Calculated properties

We ran LDA on SiGe5 (space group Imm2) and found that its enthalpy of formation is 0.01 eV atom⁻¹.
When Ta4Nb4CoRu (space group No. 65) is calculated with r2SCAN, the enthalpy of formation is -0.15 eV atom⁻¹.
When RbKNb2O6 (space group No. 107) is calculated with LDA (remark: doubtful: it includes the strain energy of another functional's geometry), the enthalpy of formation is -2.85 eV atom⁻¹.
We ran GAM on Cd2HgBe2S5 (space group R3m) and found that its enthalpy of formation is -0.26 eV atom⁻¹.
When Ti2WC2Si (space group No. 156) is calculated with HSE06, the enthalpy of formation is -0.60 eV atom⁻¹.
When Al4AsSb3 (space group No. 121) is calculated with PET-OMat-S (machine-learned potential), the enthalpy of formation is -0.22 eV atom⁻¹.
When iron(III) tantalate (space group No. 22) is calculated with HSE06, the enthalpy of formation is -2.45 eV atom⁻¹.
When Sb2Te5 (space group No. 43) is calculated with PBEsol, the enthalpy of formation is 0.06 eV atom⁻¹.
We ran SOGGA on CuAgHgSnSe2Te2 (space group C2) and found that its enthalpy of formation is -0.13 eV atom⁻¹.
We ran AM05 on Y3Si (space group No. 221) and found that its enthalpy of formation is -0.30 eV atom⁻¹.
We ran PET-OMat-S (machine-learned potential) on CaPt5Bi6 (space group No. 155) and found that its enthalpy of formation is -0.14 eV atom⁻¹.
When In4GaSb5 (space group No. 44) is calculated with r2SCAN+D3(BJ) (remark: doubtful: it includes the strain energy of another functional's geometry), the enthalpy of formation is -0.20 eV atom⁻¹.
We ran r2SCAN on Na2MnSnCl6 (space group R3) and found that its enthalpy of formation is -1.65 eV atom⁻¹.
When CsRbCa2Sb2 (space group No. 99) is calculated with PET-MAD-S 1.6 (machine-learned potential), the enthalpy of formation is -1.02 eV atom⁻¹.
We ran r2SCAN on Na3AuC4N4 (space group R3c) and found that its enthalpy of formation is -0.16 eV atom⁻¹.
When Sn3BiSbSe6 (space group P312) is calculated with r2SCAN-L, the enthalpy of formation is -0.31 eV atom⁻¹.
When Ag2AlGaS4 (space group No. 82) is calculated with OFR2, the enthalpy of formation is -0.71 eV atom⁻¹.
We ran RPA@r2SCAN on PtNi2Cu3 (space group P-6m2) and found that its enthalpy of formation is 0.00 eV atom⁻¹.
We ran MACE-MPA-0 (machine-learned potential) on Cu5InAl4 (space group No. 123) (remark: doubtful: it relaxed to a cell whose proportions differ from the given one's by over 8%) and found that its enthalpy of formation is -0.10 eV atom⁻¹.
We ran LDA on Mo2VC2 (space group No. 166) and found that its enthalpy of formation is -0.29 eV atom⁻¹.
We ran rVV10 on Al2SeSCl2 (space group No. 2) and found that its enthalpy of formation is -1.35 eV atom⁻¹.
When Ba2GaTaO6 (space group No. 123) is calculated with HSE06 (remark: doubtful: it includes the strain energy of another functional's geometry), the enthalpy of formation is -2.83 eV atom⁻¹.
When LaAg3Zn2 (space group P6/mmm) is calculated with PBEsol, the enthalpy of formation is -0.23 eV atom⁻¹.
We ran PBEsol on CuGaSiO4 (space group Imma) and found that its enthalpy of formation is -1.73 eV atom⁻¹.